Within r²SCAN+rVV10, GaCuZr₄ (space group No. 124) (remark: doubtful: the average over energy may be far from the value at the Fermi level itself, and can even change the other way) is found to have an average DOS within approximately ±0.4 eV of the Fermi level of 1.131 states/eV per atom.
Ir₆Te₁₅Se (space group No. 1) (middle dopant–dopant configuration) was studied in r2SCAN meta-GGA, where its average DOS within approximately ±0.4 eV of the Fermi level equals 0.317 states/eV per atom and its pair interaction energy E_int (negative values indicate attraction) equals -0.262 eV.
The (100) surface of NiPt₂W (space group No. 139) (9.5 Å thick layer) was studied in DFT (PBEsol), where its vacuum work function equals 5.40 eV.
Rh₅IrWV (space group No. 38) was studied in rVV10 (remark: doubtful: it includes the strain energy of another functional's geometry), where its mixing energy relative to W₂IrRh₅ and V₂IrRh₅ in the Amm2 structure equals -2.804 meV per atom.
Within HSE06+D3(BJ), SiTeI (space group No. 12) is found to have a Voigt–Reuss–Hill shear modulus of 13.24 GPa, a Young's modulus (Voigt–Reuss–Hill average) of 32.77 GPa and a VRH Poisson's ratio of 0.237.
Within r2SCAN meta-GGA, Th₂K₃Rb₅Se₈ (space group No. 1) (remark: doubtful) is found to have a m_h* (harmonic average over directions) of 1.509 mₑ.
Within DFT (PBEsol), a substitutional zirconium impurity at the hafnium site in TiHfGe (space group No. 129) (1 out of 8) is found to have an average DOS within approximately ±0.4 eV of the Fermi level of 0.768 states/eV per atom.
The (010) surface of Sn₂SrCs₂Se₄ (space group No. 12) (8.5 Å thick layer) was studied in r²SCAN+D3(BJ)-ATM (remark: doubtful: the cells may differ in a second way, such as a distortion that only some of them made, so their differences needn't come from the stated change), where its ionization energy equals 4.25 eV.
Within HSE06 hybrid DFT, a (10-11) film of Rh₂Cr₂C (around 9 Å in thickness, indices relative to the ordered structure's axes, outermost Cr exchanged for Mo) is found to have an average DOS within approximately ±0.2 eV of the Fermi level of 0.674 states/eV per atom.
Zn₂SiF₈ (space group No. 12) was studied in HISS, where its theoretical minimum direct band gap equals 9.005 eV.
Within DFT-LDA, the (100) surface of Cu₂LaP₂ (space group No. 139) (11.6 Å thick layer) is found to have an average DOS within approximately ±0.2 eV of the Fermi level of 0.296 states/eV per atom.
Within r²SCAN+D3(BJ), Ga₄InAlTe₃S₃ (space group No. 8) is found to have a volume per atom of 26.1 Å³ per atom.
In3GaAlAs3Sb2 (space group Cm) was studied in DFT (PBEsol), where its theoretical electronic band gap equals 0.00 eV.
Within r2SCAN meta-GGA, Sc₄SiGe₃O₁₄ (space group No. 166) is found to have a ΔE_f of -2.96 eV/atom.
The (001) surface of AlBiO₃ (space group No. 54) (14.7 Å thick layer) was studied in HSE06 hybrid DFT, where its theoretical minimum direct band gap equals 3.318 eV.
SrRhNiGa2 (space group I-4m2) was studied in OFR2, where its average DOS within approximately ±0.2 eV of the Fermi level equals 0.403 states/eV per atom.
A substitutional germanium impurity at the oxygen site (4-fold site) in BZO (BaZrO₃) (space group No. 140) (1 out of 24) was studied in mTASK, where its theoretical energy of the lowest unoccupied state relative to the highest occupied state equals 1.572 eV.
Within DFT (PBEsol), the (110) surface of Rh₄CrTi₅ (space group No. 123) (8.4 Å thick layer) is found to have an average DOS within approximately ±0.2 eV of the Fermi level of 1.031 states/eV per atom, a degree of spin polarisation around E_F of -9.59 % and a highest spin magnetic moment among all atomic sites of 2.024 μ_B.
1T-vanadium disulfide (space group No. 164) was studied in BEEF-vdW (remark: doubtful: it relaxed to a cell whose proportions differ from the given one's by over 8%), where its average DOS within approximately ±0.4 eV of the Fermi level equals 0.577 states/eV per atom, its degree of spin polarisation around E_F equals 9.67 % and its highest spin magnetic moment among all atomic sites equals 0.638 μ_B.
Within revTPSS, a neutral Mo vacancy in B2 WMo (space group Pm-3m) (32-atom cell, W-rich) (remark: doubtful: it includes the strain energy of another functional's geometry) is found to have an E_f of 4.10 eV.
Within r²SCAN+D3(BJ)-ATM, CdMgSeTe (space group No. 160) is found to have a m_h* (harmonic average over directions) of 0.316 mₑ.
ZnCd₅S₃Te₃ (space group No. 8) was studied in DD-r²SCANH, where its theoretical maximum bandgap in the neighbourhood of the Fermi energy equals 1.953 eV and its theoretical energy of the lowest unoccupied state relative to the highest occupied state equals 1.953 eV.
Within DFT (PBEsol), MgCaLiNaBr₆ (space group No. 146) is found to have a m_h* (harmonic average over directions) of 0.918 mₑ and a mixing energy relative to Li₂CaMgBr₆ and Na₂CaMgBr₆ in the R3 structure of 7.209 meV per atom.
Within HSE06 hybrid DFT, a neutral bismuth interstitial in Bi₂Sn₆Pd (space group No. 157) (27-atom supercell, referenced to the pure elements) (remark: doubtful: it includes the strain energy of another functional's geometry) is found to have an E_f of 1.07 eV.
A neutral indium vacancy defect (next to 2 In and 4 Sb) in In₆AsSb₅ (space group No. 99) (24-atom supercell, referenced to the pure elements) was studied in r2SCAN meta-GGA (remark: doubtful: it includes the strain energy of another functional's geometry), where its E_f equals -0.13 eV.
A neutral aluminum vacancy defect (site 3 of 3) in Al₃GaCu₂ (space group No. 115) (48 atoms per supercell) was studied in optB88-vdW, where its average DOS within approximately ±0.4 eV of the Fermi level equals 0.339 states/eV per atom.
Within rev-vdW-DF2, Sc2Te5S (space group Cm) is found to have a volume per atom of 26.9 Å³ per atom.
Within SevenNet-0 (machine-learned potential), a neutral Cu vacancy (site 1 of 3) in Cu2O3 (space group Cmmm) (30-atom cell, Cu-rich) is found to have an E_f of 4.23 eV.
Na3PS4 (space group Pmn21) was studied in N12, where its median optical transition energy equals 7.486 eV.
The (101̄0) surface of Al₃CuY₃Ge₂ (space group No. 189) (6.0 Å thick layer) was studied in DFT-LDA (remark: doubtful: it includes the strain energy of another functional's geometry), where its specific surface energy equals 1.41 J/m².
Within r2SCAN meta-GGA, a neutral carbon vacancy defect (next to 1 Si and 3 Ti) in TiWSi₃C₅ (space group No. 156) (40 atoms per supercell) is found to have a mean outward displacement of first-shell atoms from the defect site of -0.092 angstrom and a maximum host-atom displacement Δr_max of 0.204 angstrom.
A neutral lanthanum-on-indium antisite (next to 2 In and 8 La) in In₃La₅ (space group No. 15) (32 atoms per supercell) was studied in DFT (PBEsol), where its average DOS within approximately ±0.4 eV of the Fermi level equals 1.192 states/eV per atom.